Computed values

Formula  Space group  System  Theory  A(¹³C) principal value (smallest in magnitude) [MHz]  Principal ¹³C hyperfine coupling constant of intermediate magnitude [MHz]  ¹³C hyperfine principal value Azz (largest in magnitude) [MHz]  Core-polarization correction to the ¹³C Fermi-contact hyperfine coupling [MHz]
4H-SiC  P6_3mc  substitutional phosphorus on the silicon site paired with the silicon vacancy, 4H polytype, charge -2, spin 1/2, on the hexagonal site of Si and the quasi-cubic site of Si, about C1 symmetry, nucleus: C with 4 Si at 1.87 to 1.91 Å, 2.93 Å from the atom with the most spin  HSE06  13.7  13.9  23.8  -3.12